rVV10 run on CrWB2 [Amm2], (010) surface plane, 4.5 Å thick film (remark: doubtful) finished: density of states within about 0.2 eV of the Fermi level = 0.896 states/eV per atom
optB86b-vdW run on NiCu6, (001)-cut slab, around 8 Å thick, {311} surface in the parent cubic setting, substitutional Ru on the outermost Cu sites finished: density of states within about 0.2 eV of the Fermi level = 1.346 states/eV per atom, spin polarisation near the Fermi level = -22.10 %, largest spin moment on one atom = 0.453 μB